Simulation summary

MgMn in Pm-3m, in the unit cell of LiMg
functional: GGA-PBEsol
remark: without LO-TO splitting
highest phonon wavenumber at q = 0 (without LO–TO splitting): 215 1/cm

lithium cesium chromate in F-43m, -1.5% equibiaxial strain in (111)
functional: HSEsol
computed band gap: 4.12 eV